Simulation summary

Q: What does r2SCAN with the gap of HSE06, with independent particles give for Y2AlTe2Cl5 [C2/m]?
A: The film's extinction coefficient k at 193 nm is 1.36 and the film's refractive index n at 193 nm is 2.31.

Task: estimate the r2SCAN with the gap of HSE06, with independent particles result for Sr₄Mg₈In₃Ga₃Al₂N₁₆ [Cm].
Answer: film's extinction coefficient k at 193 nm 1.07 and film's refractive index n at 193 nm 2.22

Q: What does r2SCAN with the gap of HSE06, with independent particles give for MgAu2O4 [C2/c]?
A: The film's extinction coefficient k at 193 nm is 1.41 and the film's refractive index n at 193 nm is 2.05.

Q: What does r2SCAN with the gap of HSE06, with independent particles give for hematite (diiron trioxide)?
A: The film's extinction coefficient k at 193 nm is 1.51 and the film's refractive index n at 193 nm is 1.76.

Task: estimate the r2SCAN, with independent particles result for FeIr₂ [Immm].
Answer: film's extinction coefficient k at 193 nm 2.02, film's refractive index n at 193 nm 1.06 and thickness for an optical density of 3 at 193 nm 56 nm

Q: What does r2SCAN with the gap of HSE06, with independent particles give for Ba₃Ga₂N₄ [Pnna]?
A: The film's extinction coefficient k at 193 nm is 1.65 and the film's refractive index n at 193 nm is 2.04.

Q: What does r2SCAN with the gap of HSE06, with independent particles give for pyrochlore yttrium dititanate?
A: The film's extinction coefficient k at 193 nm is 0.89 and the film's refractive index n at 193 nm is 1.96.

Task: estimate the r2SCAN with the gap of HSE06, with independent particles result for Ni₂FeS₃ [P6̄2m].
Answer: film's extinction coefficient k at 193 nm 1.38 and film's refractive index n at 193 nm 2.41

Q: What does r2SCAN, with independent particles give for LaSiO [Cmcm]?
A: The film's extinction coefficient k at 193 nm is 1.67, the film's refractive index n at 193 nm is 1.79 and the thickness for an optical density of 3 at 193 nm is 64 nm.

Task: estimate the r2SCAN+rVV10, with independent particles result for RhIrIn₂ [Fm3̄m].
Answer: film's extinction coefficient k at 193 nm 1.83, film's refractive index n at 193 nm 2.63 and thickness for an optical density of 3 at 193 nm 56 nm

Q: What does r2SCAN+U with the gap of HSE06, with independent particles give for Mn₂CrTi₂O₈ [P1]?
A: The film's extinction coefficient k at 193 nm is 1.21 and the film's refractive index n at 193 nm is 2.31.

Q: What does r2SCAN with the gap of HSE06, with independent particles give for Cs₄Dy₃BiS₈ [R3̄m]?
A: The film's extinction coefficient k at 193 nm is 1.09 and the film's refractive index n at 193 nm is 2.09.

Task: estimate the r2SCAN+U with the gap of HSE06, with independent particles result for NbVO4 [I41md].
Answer: film's extinction coefficient k at 193 nm 1.30 and film's refractive index n at 193 nm 2.41

Q: What does r2SCAN with the gap of HSE06, with independent particles give for Mg₈TiSn₇N₁₆ [Pmc2₁]?
A: The film's extinction coefficient k at 193 nm is 1.20 and the film's refractive index n at 193 nm is 2.37.

Q: What does r2SCAN+U with the gap of HSE06, with independent particles give for wolframite-type manganese tungsten oxide?
A: The film's extinction coefficient k at 193 nm is 1.17 and the film's refractive index n at 193 nm is 2.28.

Q: What does r2SCAN+rVV10 with the gap of HSE06, with independent particles give for BiSb₃Te₆ [R3̄m]?
A: The film's extinction coefficient k at 193 nm is 1.16 and the film's refractive index n at 193 nm is 1.25.

Task: estimate the r2SCAN with the gap of HSE06, with independent particles result for Li2SrGeS4 [I-42m].
Answer: film's extinction coefficient k at 193 nm 1.12 and film's refractive index n at 193 nm 2.98

Task: estimate the r2SCAN+U with the gap of HSE06, with independent particles result for zircon lutetium vanadate.
Answer: film's extinction coefficient k at 193 nm 0.68 and film's refractive index n at 193 nm 2.34

Task: estimate the r2SCAN, with independent particles result for HfTaCN [P4/mmm].
Answer: film's extinction coefficient k at 193 nm 1.76 and film's refractive index n at 193 nm 2.18

Q: What does r2SCAN with the gap of HSE06, with independent particles give for CdInGaSnN₄ [Pc]?
A: The film's extinction coefficient k at 193 nm is 1.16 and the film's refractive index n at 193 nm is 2.32.

Task: estimate the r2SCAN with the gap of HSE06, with independent particles result for Ni2CrWO8 [P2].
Answer: film's extinction coefficient k at 193 nm 1.60 and film's refractive index n at 193 nm 1.91

Task: estimate the r2SCAN+rVV10 with the gap of HSE06, with independent particles result for ZnIn₄SnN₆ [P2₁].
Answer: film's extinction coefficient k at 193 nm 1.20 and film's refractive index n at 193 nm 2.18

Q: What does r2SCAN+rVV10, with independent particles give for Hg2ZnIn6P7S2 [Imm2]?
A: The film's extinction coefficient k at 193 nm is 2.34, the film's refractive index n at 193 nm is 1.62 and the thickness for an optical density of 3 at 193 nm is 46 nm.

Q: What does r2SCAN with the gap of HSE06, with independent particles give for BaBiO₂I [Pnma]?
A: The film's extinction coefficient k at 193 nm is 1.23 and the film's refractive index n at 193 nm is 2.38.

Task: estimate the r2SCAN, with independent particles result for Zr₅Si₃O [P6₃/mcm].
Answer: film's extinction coefficient k at 193 nm 2.27, film's refractive index n at 193 nm 2.04 and thickness for an optical density of 3 at 193 nm 46 nm

Q: What does r2SCAN+rVV10, with independent particles give for BiInS2 [P63/mcm]?
A: The film's extinction coefficient k at 193 nm is 1.80 and the film's refractive index n at 193 nm is 1.93.

Task: estimate the r2SCAN, with independent particles result for NiMoN₂ [P6₃/mmc].
Answer: film's extinction coefficient k at 193 nm 2.19, film's refractive index n at 193 nm 2.29 and thickness for an optical density of 3 at 193 nm 47 nm

Q: What does r2SCAN, with independent particles give for Bi4Ta6Nb12O13 [P4/mmm]?
A: The film's extinction coefficient k at 193 nm is 2.01, the film's refractive index n at 193 nm is 1.57 and the thickness for an optical density of 3 at 193 nm is 54 nm.

Q: What does r2SCAN with the gap of HSE06, with independent particles give for TiSi₂N₄ [P6₃/mmc]?
A: The film's extinction coefficient k at 193 nm is 1.34 and the film's refractive index n at 193 nm is 3.03.

Task: estimate the r2SCAN, with independent particles result for W₄FeB₄ [C2/m].
Answer: film's extinction coefficient k at 193 nm 2.36, film's refractive index n at 193 nm 2.26 and thickness for an optical density of 3 at 193 nm 44 nm

Task: estimate the r2SCAN with the gap of HSE06, with independent particles result for Ca₂PdH₄ [Pnma].
Answer: film's extinction coefficient k at 193 nm 1.07 and film's refractive index n at 193 nm 1.60

Task: estimate the r2SCAN with the gap of HSE06, with independent particles result for Bi₂GeS₄ [R3̄m].
Answer: film's extinction coefficient k at 193 nm 1.93 and film's refractive index n at 193 nm 0.98